DFT results

Within DD-RSH-CAM, an arsenic dopant on an aluminum site (AsAl) in wurtzite aluminum nitride is found to have a distance from the As atom to its nearest neighbour, N (charge +2) of 1.80 Å, a displacement of the As atom from the lattice site (charge +2) of 0.00 Å, a distance from the As atom to its nearest neighbour, N (charge 0) of 1.90 Å, a displacement of the As atom from the lattice site (charge 0) of 0.01 Å, a distance from the As atom to its nearest neighbour, N (charge -2) of 1.98 Å and a displacement of the As atom from the lattice site (charge -2) of 0.51 Å.
As on B's site in Al7BN8 (Cm) (an ordered alloy) was studied in HSE (remark: this charge state isn't settled), where its distance from the As atom to its nearest neighbour, N (charge +2) equals 1.82 Å, its displacement of the As atom from the lattice site (charge +2) equals 0.05 Å, its distance from the As atom to its nearest neighbour, N (charge 0) equals 1.90 Å, its displacement of the As atom from the lattice site (charge 0) equals 0.06 Å, its distance from the As atom to its nearest neighbour, N (charge -2) equals 1.97 Å and its displacement of the As atom from the lattice site (charge -2) equals 0.41 Å.
Within r²SCAN, an arsenic dopant on a silicon site (AsSi) in silicon carbodiimide nitride (Si2CN4) (Aea2, orthorhombic) is found to have a distance from the As atom to its nearest neighbour, N (charge +1) of 1.76 Å, a displacement of the As atom from the lattice site (charge +1) of 0.05 Å, a distance from the As atom to its nearest neighbour, N (charge 0) of 1.85 Å, a displacement of the As atom from the lattice site (charge 0) of 0.29 Å, a distance from the As atom to its nearest neighbour, N (charge -1) of 1.91 Å and a displacement of the As atom from the lattice site (charge -1) of 0.43 Å.
An arsenic interstitial (As_i) in beta-silicon nitride (P63/m, hexagonal) was studied in HSE, where its distance from the As atom to its nearest neighbour, N (charge +3) equals 2.35 Å, its distance from the As atom to its nearest neighbour, N (charge +2) equals 2.45 Å, its distance from the As atom to its nearest neighbour, N (charge +1) equals 2.50 Å, its distance from the As atom to its nearest neighbour, N (charge 0) equals 2.14 Å, its distance from the As atom to its nearest neighbour, N (charge -1) equals 2.14 Å and its distance from the As atom to its nearest neighbour, Si (charge -3) equals 2.34 Å.